1. α-cristobalite SiO2(101) with 4.9 NH2 per nm², band of the antisymmetric C-H stretch of CH3 bonded to C (5 modes per cell) at the reacting site after the step N-H* + Hf(NEtMe)4 → N-Hf(NEtMe)3* + HNEtMe, 1.6 nm² cell: GGA-PBEsol (remark: one of several forms of this termination; the product may have lower forms) mean internuclear distance r of the bonds taking part in the stretch 1.104 Å
2. otherwise uncovered (001) face of silicon in its 2×1 reconstruction, band of the Ge-Cl stretch of Cl bonded to Ge (one mode per cell) at the reacting site before the step Cl* + H* → HCl(g) (at neighbouring atoms of two dimers in one row (Ge-Cl and Ge-H)), 2.4 nm² cell: r2SCAN+rVV10 mean internuclear distance r of the bonds taking part in the stretch 2.202 Å, Cartesian IFC between the bonded atoms in the bond direction 10.7 eV/Å²